substitutional B on the C site with added H near the SiO2/4H-SiC{0001} interface, 6.4 Å into the 4H-SiC from interface 1, the Si face, (0001), of 4H-SiC against SiO2 by TASK (remark: one site in one model; a metastable level in HSE06; the passivant doesn't stay bonded at the defect; the same calculation in HSE06 missed its lab check) => transition level above valence band of 4H-SiC (-1/-2) 1.75 eV